Calculated properties

HfSiO4-on-silicon system with (001) substrate orientation, O atom (bonded to 2 Si at 1.60 Å with an angle of 161°; 6.9 Å into the amorphous HfSiO4 from the interface) in a stack by PBEsol ΔSCF on HSE06 geometries (remark: atoms' shifts narrowly missed their lab check; one small model of the interface) → O 1s core-electron binding energy shift (ΔCEBE), with the a-HfSiO4 interior average set to zero 0.86 eV, initial-state component of the oxygen 1s chemical shift from the mean peak position inside the amorphous HfSiO4 0.14 eV, final-state term of ΔE_B(O 1s) relative to the mean line inside the a-HfSiO4 0.72 eV
amorphous ZrO2 film on amorphous SiO2, O atom (bonded to 3 Zr at 2.08 to 2.11 Å; 4.3 Å into the amorphous ZrO2 from the interface) in a stack by HSE06 ΔSCF (remark: atoms' shifts narrowly missed their lab check; one small model of the interface) → O 1s core-electron binding energy shift (ΔCEBE), with the a-ZrO2 interior average set to zero -0.39 eV
amorphous SiO2 with a monoclinic HfO2(001) overlayer, O atom (bonded to 4 Hf at 2.09 to 2.44 Å; 2.7 Å from the defect's centre; 2.5 Å into the monoclinic HfO2 from the interface) at an O vacancy (charge -2; 1.8 Å into the monoclinic HfO2 from the interface) in a stack by r2SCAN ΔSCF on HSE06 geometries (remark: atoms' shifts narrowly missed their lab check; one small model of the interface) → change in the same atom's O 1s binding energy on introducing the defect -0.39 eV
amorphous In-Ga-Zn oxide (In:Ga:Zn = 1:2:1), O atom (of a hydroxyl; neighbours Ga at 1.86 Å (which has 5 O), In at 2.14 Å (6 O), In at 2.61 Å (4 O); H at 1.006 Å; 1.01 Å from the defect) at interstitial H (charge -1; as a hydroxyl; nearest metals Ga at 2.3 Å, In at 2.4 Å, Ga at 2.6 Å, Zn at 2.6 Å and In at 2.6 Å) by HSE06 ΔSCF on r2SCAN geometries (remark: a learned potential made the glass; metals trap two of the electrons, and in HSE06 such forms are almost never as stable as charge +1; includes a lasting rearrangement of the glass; without the cell's charged background, about 0.2 eV higher per unit of positive charge) → O 1s core-level shift (CLS) from the mean O binding energy in the pristine film 0.97 eV
zinc oxide, nearest-neighbor H_i–V_O pair, charge +1, atom: O with 4 Zn at 1.91 to 2.02 Å, 3.2 Å from the defect by PBEsol ΔSCF on r2SCAN geometries (remark: such values missed their lab check; the H fills the vacancy) → E_B(O 1s) − E_B(O 1s, perfect crystal) 0.56 eV
clean RuAl(110), O atom (bonded to H and O) of intact adsorbed H2O2, coverage 1.00 per nm² by r2SCAN ΔSCF on r2SCAN+rVV10 geometries (remark: not checked against measurements; at best metastable, as a reacted form is lower) → shift in oxygen 1s binding energy from that of oxygen bonded to hydrogen and oxygen in H2O2 vapour, once the work function of the surface without the adsorbate is added -4.45 eV, initial-state part of the O 1s shift (relative to O bonded to H and O in gaseous H2O2, after adding the adsorbate-free surface's work function) 0.52 eV, final-state (screening) part of the O 1s shift (relative to O bonded to H and O in gaseous H2O2, after adding the adsorbate-free surface's work function) -4.97 eV
a-InGaZnO4 at a low density of 4.75 g/cm³, O atom (neighbours Ga at 1.86 Å (which has 4 O), Zn at 1.99 Å (4 O), In at 2.34 Å (6 O), In at 2.44 Å (5 O); 2.9 Å from the defect) at an O vacancy holding one H (charge -1; as H on metal; the missing O was bonded to 2 In and 1 Zn; nearest metals Zn at 1.8 Å, In at 2.3 Å, In at 2.3 Å, Ga at 3.2 Å and Ga at 3.7 Å) by LAK ΔSCF on r2SCAN geometries (remark: not checked against measurements; a learned potential made the glass; metals trap two of the electrons, and in HSE06 such forms are almost never as stable as charge +1; without the cell's charged background, about 0.2 eV higher per unit of positive charge) → O 1s core-level shift (CLS) from the mean O binding energy in the pristine film -0.58 eV
amorphous indium gallium zinc oxide with an atomic ratio of In:Ga:Zn = 3:2:1, O atom (neighbours Zn at 1.96 Å (which has 4 O), In at 1.99 Å (4 O), In at 2.07 Å (5 O)), defect-free, quenched sample 2 by HSE06 ΔSCF on r2SCAN geometries (remark: not checked against measurements; a learned potential made the glass) → O 1s core-level shift (CLS) from the mean O binding energy in the pristine film 0.08 eV
HfZrO4 (Pc), Rh on Hf's site, polar orthorhombic phase, Hf and Zr in alternate (001) planes, charge -1, atom: O with 1 Hf at 2.02 Å and 2 Zr at 2.02 to 2.14 Å, 2.9 Å from the defect by PBEsol ΔSCF on r2SCAN geometries (remark: such values missed their lab check) → O 1s XPS chemical shift vs. the equivalent site in the defect-free crystal -0.65 eV, O 1s core-level shift with respect to the site-averaged pristine bulk value -0.42 eV
model structure 2 for the SiO2-on-Si(001) system, O atom (bonded to 2 Si at 1.61 to 1.62 Å with an angle of 133°; 2.2 Å from the defect's centre; 5.2 Å into the amorphous SiO2 from the interface) at an O vacancy (charge 0; 3.9 Å into the amorphous SiO2 from the interface) in a stack by PBEsol ΔSCF on HSE06 geometries (remark: atoms' shifts narrowly missed their lab check; one small model of the interface) → change in the same atom's O 1s binding energy on introducing the defect -0.14 eV, initial-state component of the O 1s CLS vs. the same atom in the defect-free cell 0.11 eV, final-state relaxation contribution to the O 1s BE shift vs. the same atom with no defect -0.25 eV
amorphous indium gallium zinc oxide with an atomic ratio of In:Ga:Zn = 2:1:1, O atom (of a hydroxyl; neighbours In at 2.22 Å (which has 5 O), In at 2.30 Å (6 O), In at 2.45 Å (6 O); H at 0.986 Å; 0.99 Å from the defect) at interstitial H (charge +1; as a hydroxyl; nearest metals In at 2.6 Å, Ga at 2.6 Å, In at 2.6 Å, Ga at 2.6 Å and In at 2.9 Å) by r2SCAN ΔSCF (remark: a learned potential made the glass; includes a lasting rearrangement of the glass; without the cell's charged background, about 0.2 eV higher per unit of positive charge) → O 1s core-level shift (CLS) from the mean O binding energy in the pristine film 1.24 eV
clean c-TaN(100) with a distorted structure, O atom (in CO; bonded to C, and to Ta of the surface) of reacted CO (turned into CNO (with N from the slab, on Ta)), coverage 0.65 per nm² by r2SCAN ΔSCF on r2SCAN+rVV10 geometries (remark: not checked against measurements; the thin slab distorts; the surface is metastable, as it has a lower form; includes a rearrangement of the slab; the slab is probably too thin, so it may be 0.4 eV off; other products may be lower) → O 1s binding energy shift relative to O bonded to C in gas-phase CO (work function of the adsorbate-free surface added) -5.66 eV, ΔBE_initial(O 1s) vs. O bonded to C in CO(g), with Φ of the adsorbate-free surface added -1.54 eV, final-state term of ΔBE(O 1s) vs. O bonded to C in gas-phase CO, after adding the work function Φ of the adsorbate-free surface -4.12 eV
glassy Ga2O3, hydroxyl's O at an O vacancy holding two H (charge +2) by HSE06 ΔSCF on r2SCAN geometries (remark: a learned potential made the glass; without the cell's charged background, about 0.2 eV higher per unit of positive charge) → average O 1s binding energy shift of 4 sites with respect to the O average in the defect-free film 1.30 eV, O 1s core-level binding energy shift relative to the O average in the defect-free film (minimum over 4 sites) 1.10 eV, maximum ΔE_B(O 1s) over 4 sites, referenced to the mean for O in the defect-free film 1.62 eV
amorphous Al2O3 with 7.2 OH groups/nm², O atom (in CHO2; bonded to C, and to Al of the surface) of reacted HCOOH (split into CHO2 (on Al) and H (on O)), coverage 0.90 per nm² by r2SCAN ΔSCF on r2SCAN+rVV10 geometries (remark: not checked against measurements; one small patch, and a learned potential made the glass; the surface is metastable, as it has a lower form; other products may be lower) → O 1s core-level shift (CLS) from the line of O bound to C in gas-phase HCOOH -1.11 eV, O 1s CLS in the initial-state approximation, relative to O bonded to C in isolated HCOOH molecules 0.21 eV, electronic relaxation part of the oxygen 1s XPS shift, referenced to O attached to C in HCOOH vapour -1.32 eV
amorphous In-Ga mixed oxide with a molar In-to-Ga ratio of 3:1, O atom (neighbours Ga at 1.92 Å (which has 4 O), In at 2.15 Å (5 O), In at 2.22 Å (6 O), In at 2.23 Å (6 O); 2.71 Å from the defect) at an O vacancy holding one H (charge +1; as H on metal; the missing O was bonded to 2 In and 2 Ga; nearest metals Ga at 2.0 Å, In at 2.1 Å, Ga at 2.3 Å, In at 2.7 Å and Ga at 3.3 Å) by HSE06 ΔSCF on r2SCAN geometries (remark: not checked against measurements; a learned potential made the glass; without the cell's charged background, about 0.2 eV higher per unit of positive charge) → O 1s core-level shift (CLS) from the mean O binding energy in the pristine film 0.42 eV
alpha-quartz germanium dioxide (P3121, No. 152), V_Ge center, charge 0, atom: O with 2 O at 1.42 to 1.48 Å, part of the defect by PBEsol ΔSCF on r2SCAN geometries (remark: such values missed their lab check) → E_B(O 1s) − E_B(O 1s, perfect crystal) 3.20 eV
magnesium oxide, P_O center, charge -1, atom: O with 6 Mg at 2.04 to 2.19 Å, 3.1 Å from the defect by r2SCAN ΔSCF (remark: such values missed their lab check) → E_B(O 1s) − E_B(O 1s, perfect crystal) -0.71 eV, O 1s BE shift due to initial-state effects, relative to the perfect lattice -0.61 eV, screening contribution to the O 1s binding-energy shift with respect to the pristine crystal -0.10 eV
clean InP(110), O atom (bonded to P and In of the surface; one of 2 alike) of reacted O3 (split into 3 × O (on In and P)), coverage 0.68 per nm² by HSE06 ΔSCF on r2SCAN+rVV10 geometries (remark: not checked against measurements; other products may be lower) → BE(O 1s) − BE(O 1s, O bonded to O in O3 gas) -6.28 eV
amorphous indium gallium zinc oxide with an atomic ratio of In:Ga:Zn = 4:2:3, O atom (neighbours In at 2.06 Å (which has 5 O), In at 2.17 Å (6 O), Zn at 2.17 Å (5 O), In at 2.18 Å (6 O)), defect-free, quenched sample 6 by HSE06 ΔSCF on r2SCAN geometries (remark: not checked against measurements; a learned potential made the glass) → O 1s core-level shift (CLS) from the mean O binding energy in the pristine film -0.13 eV
monoclinic zirconia, Pt_Zr center, charge 0, atom: O with 1 Pt at 1.98 Å and 2 Zr at 2.08 to 2.12 Å, 2.0 Å from the defect by PBEsol ΔSCF on r2SCAN geometries (remark: such values missed their lab check) → O 1s XPS chemical shift vs. the equivalent site in the defect-free crystal 0.63 eV, O 1s core-level shift with respect to the site-averaged pristine bulk value 0.41 eV
sinoite (disilicon dinitride oxide), O_N center, charge +1, atom: O with 3 Si at 1.77 to 1.80 Å, part of the defect by PBEsol ΔSCF on r2SCAN geometries (remark: such values missed their lab check) → E_B(O 1s) − E_B(O 1s, perfect crystal) 2.90 eV
amorphous In-Ga-Zn oxide (In:Ga:Zn = 2:2:1), O atom (of a hydroxyl; neighbours Ga at 1.83 Å (which has 4 O), In at 2.18 Å (5 O); H at 0.986 Å; 0.99 Å from the defect) at interstitial H (charge +1; as a hydroxyl; nearest metals Ga at 2.3 Å, Ga at 2.5 Å, Zn at 2.6 Å, In at 2.7 Å and Zn at 3.2 Å) by HSE06 ΔSCF on r2SCAN geometries (remark: a learned potential made the glass; without the cell's charged background, about 0.2 eV higher per unit of positive charge) → O 1s core-level shift (CLS) from the mean O binding energy in the pristine film 1.48 eV
amorphous indium gallium zinc oxide with an atomic ratio of In:Ga:Zn = 1:3:6, O atom (neighbours Ga at 1.82 Å (which has 4 O), Ga at 1.84 Å (4 O), Zn at 2.12 Å (4 O); 2.24 Å from the defect) at an O vacancy (charge +2; the missing O was bonded to 1 Ga and 3 Zn; nearest metals Zn at 1.9 Å, Zn at 2.4 Å, Ga at 2.8 Å, Zn at 3.0 Å and Zn at 3.1 Å) by HSE06 ΔSCF on r2SCAN geometries (remark: not checked against measurements; a learned potential made the glass; without the cell's charged background, about 0.2 eV higher per unit of positive charge) → O 1s core-level shift (CLS) from the mean O binding energy in the pristine film 0.55 eV
Ir(111)-(2×2) with 0.25 ML of O in fcc sites, O atom (in CO; bonded to C) of reacted Mo(CO)6 (split into C5MoO5 (on Ir and O) and CO (on Ir)), coverage 0.98 per nm² by r2SCAN ΔSCF on r2SCAN+rVV10 geometries (remark: not checked against measurements; other products may be lower) → shift in oxygen 1s binding energy, referred to the vacuum level by adding the adsorbate-free surface's work function, from that of oxygen bonded to carbon in molybdenum hexacarbonyl vapor -3.84 eV, initial-state part of the O 1s shift (relative to O bonded to C in gaseous hexacarbonylmolybdenum, after adding the adsorbate-free surface's work function) -1.05 eV, final-state (screening) part of the O 1s shift (relative to O bonded to C in gaseous hexacarbonylmolybdenum, after adding the adsorbate-free surface's work function) -2.79 eV